DFT results

1. non-crystalline InGaZnO4 formed by cooling at 3 kelvin per picosecond, H atom (neighbours In at 1.81 Å (which has 3 O), In at 1.92 Å (5 O); nearest O at 2.71 and 2.78 Å) at an O vacancy holding two H (charge 0; as two H on metals; the missing O was bonded to 2 In and 1 Zn; nearest metals In at 2.0 Å, In at 2.1 Å, Zn at 2.2 Å, Ga at 2.9 Å and Zn at 3.3 Å): HSE06 on r²SCAN geometries (remark: such values missed their lab check, which had only other elements; a learned potential made the glass) quadrupole coupling C_Q of ²H 0.076 MHz, field-gradient asymmetry η 0.10